formula	system	method	normal translational energy of OH at t = 63.67 fs [eV]	normal translational energy of OH at t = 78.91 fs [eV]	normal translational energy of OH at t = 94.5 fs [eV]
chlorinated α-Al2O3(0001), with 5.1 terminal Cl and 5.1 bridging OH per nm²	recoil ejection of OH from the surface, T = 0 K, supercell area 1.37 nm², one trajectory following a 10.66 eV outward normal recoil of the whole OH species, with its O atom 2.63 Å deeper than the topmost atom and 3 O–Al bonds to the surface	r²SCAN molecular dynamics	1.01	0.91	0.88